Formula; System; Method; Remark; Share of the assigned vibration in the band [%]
β-Si3N4(0001) with surface densities of 6.0 nm⁻² for NH2 and 6.0 nm⁻² for NH; "band of the wag of NH2 bonded to Si (mixed with the Si-N stretch of NH2 bonded to Hf and Si; one mode per cell) at the reacting site after the step N-H* + N-Hf(NH2)3* → (N)2Hf(NH2)2* + NH3 (earlier: HfCl4 binds at N-H and loses Cl as HCl, then NH3 replaces the grafted group's Cl with NH2, releasing HCl (three times)), 1.5 nm² supercell"; r2SCAN+rVV10; the product may have lower forms; 42
amorphous SiO2 surface carrying 4.1 × 10¹⁴ OH/cm²; "band of the bend of OH bonded to Si (mixed with the Si-O stretch of OH bonded to Si; the lower in wavenumber of 2 such; one mode per cell) at the reacting site after the step O-H* + SiMe3(NMe2) → O-SiMe2(NMe2)* + CH4, 1.5 nm² supercell"; r2SCAN+rVV10; "one small patch, and a learned potential made the glass; noisy force constants; the product may have lower forms"; 51